Simulation summary

crystal & space group & system & theory & remark & result \\
\hline
orthorhombic MgCaS2 & Cmcm & - & DSH & - & computed energy gap 4.68 eV \\
tetragonal Cu2AgI4 & I-4 & - & DFT-PBEsol & - & computed energy gap 0.00 eV \\
MoAu5 & Cmmm & - & DFT-r2SCAN & not the ground state & minimum optical phonon frequency ω_min at the Γ point (imaginary modes negative) 59.23 cm^-1 \\
tetragonal Pb2Hf & P4/nmm & in the HfSb2 lattice & DFT-PBEsol & - & D(E) averaged from about 0.2 eV below to about 0.2 eV above EF 0.627 states/eV per atom \\
orthorhombic Ga3Ti2N5 & Imm2 & - & PET-MAD-S 1.6 (machine-learned potential) & without LO-TO splitting & top zone-centre optical mode 709 cm^-1 \\
orthorhombic CdBeSSe & Pmm2 & - & DFT-PBEsol & - & εs 9.7 \\
tetragonal GaPd2Sc & P4/mmm & - & DFT-r2SCAN & - & a 3.289 Å; c 5.977 Å; theoretical density 8.409 g/cm3; mean NN distance 2.741 Å \\
tetragonal PtIr2Ti3 & P4/mmm & +2.4% (001) biaxial strain, out-of-plane dimension fixed & DFT-PBEsol & without LO-TO splitting & top zone-centre optical mode 285 cm^-1 \\